Computed values

Q: What does SCAN give for cubic FeTiSr2O6 in Fm-3m, no. 225 (+3% axial strain in the [110] direction) (remark: doubtful: the run may have ended in a false, metastable or unconverged electronic or spin state)?
A: The D(E) averaged from about 0.2 eV below to about 0.2 eV above E_F is 0.293 states/eV per atom, the spin polarization near the Fermi level is -16.75 % and the largest local spin magnetic moment μ_spin is 2.376 μB.

Q: What does DFT (PBEsol) give for orthorhombic GeSi4C4Sn in Imm2, no. 44 (ε_biax = -3% in the (001) plane) (remark: doubtful: the k-mesh, or the interpolation on it, may be too coarse)?
A: The D(E) averaged from about 0.2 eV below to about 0.2 eV above E_F is 0.156 states/eV per atom.

Task: estimate the DFT (PBEsol) result for monoclinic Mo2W3Ta in Cm, no. 8 (ε = -3% along [010], all other strain components zero).
Answer: D(E) averaged from about 0.2 eV below to about 0.2 eV above E_F 0.410 states/eV per atom, E_strain 22.43 meV/atom and uniaxial stress σ (positive in tension) -15.32 GPa

Q: What does DFT (PBE) give for Ti2PdAu in Pmm2 (-0.75% uniaxial strain along [001])?
A: The D(E) averaged from about 0.2 eV below to about 0.2 eV above E_F is 1.132 states/eV per atom, the avg. Fermi velocity v_F is 2.661 10⁵ m/s, the E_strain is 0.479 meV/atom and the uniaxial stress σ (positive in tension) is -1.347 GPa.

Q: What does DFT-LDA give for an isolated sheet of ReWS4 (uniaxially strained by +1% along a shortest lattice vector)?
A: The D(E) averaged from about 0.2 eV below to about 0.2 eV above E_F is 0.497 states/eV per atom, the E_strain is 0.812 meV/atom and the σ_2D (uniaxial, tensile positive) is 0.986 N/m.

Task: estimate the DFT (PBE) result for OsRuB4 in Pmm2 (-2% biaxial strain in the (001) plane).
Answer: D(E) averaged from about 0.2 eV below to about 0.2 eV above E_F 0.211 states/eV per atom

Task: estimate the DFT (PBEsol) result for Au2CuSn in P-6m2.
Answer: D(E) averaged from about 0.2 eV below to about 0.2 eV above E_F 0.347 states/eV per atom and avg. Fermi velocity v_F 9.429 10⁵ m/s

Task: estimate the DFT-LDA result for SnC in R-3m.
Answer: D(E) averaged from about 0.2 eV below to about 0.2 eV above E_F 0.104 states/eV per atom, G_Hill 54.26 GPa, Hill Young's modulus E_H 140.0 GPa, elastic constant C11 229.8 GPa, elastic constant C12 61.25 GPa and elastic constant C13 36.14 GPa

Task: estimate the GFN1-xTB (tight binding) result for tetragonal Si5C2Ge3 in I-4m2, no. 119.
Answer: D(E) averaged from about 0.2 eV below to about 0.2 eV above E_F 0.079 states/eV per atom

Task: estimate the optB88-vdW result for hexagonal SbTaBi2Br2 in P-6m2, no. 187 (using the SbTaBi2Cl2 cell parameters).
Answer: D(E) averaged from about 0.2 eV below to about 0.2 eV above E_F 0.495 states/eV per atom

Task: estimate the RPBE result for Cd2BiCl in R3m.
Answer: D(E) averaged from about 0.2 eV below to about 0.2 eV above E_F 0.185 states/eV per atom and avg. Fermi velocity v_F 2.977 10⁵ m/s

Task: estimate the WC result for hexagonal nickel monoselenide in P6_3/mmc, no. 194 (5 GPa).
Answer: D(E) averaged from about 0.2 eV below to about 0.2 eV above E_F 0.620 states/eV per atom and avg. Fermi velocity v_F 4.235 10⁵ m/s

Q: What does DFT (PBE) give for a sheet of MoReS4 (+4% biaxial strain in its plane)?
A: The D(E) averaged from about 0.2 eV below to about 0.2 eV above E_F is 0.433 states/eV per atom, the E_strain is 18.58 meV/atom and the average in-plane stress (tensile positive) is 2.905 N/m.

Q: What does PBE+D3(BJ) give for TiMoS4 in P2/m (+3% biaxial strain in the (001) plane)?
A: The D(E) averaged from about 0.2 eV below to about 0.2 eV above E_F is 0.634 states/eV per atom, the E_strain is 16.05 meV/atom and the mean biaxial stress (tension positive) is 4.752 GPa.

Q: What does LAK give for rhombohedral Ga4AsSb3 in R3m, no. 160 (remark: doubtful)?
A: The D(E) averaged from about 0.2 eV below to about 0.2 eV above E_F is 0.012 states/eV per atom.

Task: estimate the rSCAN result for Mo3Al in Immm (+3% shear strain between [010] and [001]).
Answer: D(E) averaged from about 0.2 eV below to about 0.2 eV above E_F 0.721 states/eV per atom and avg. Fermi velocity v_F 3.917 10⁵ m/s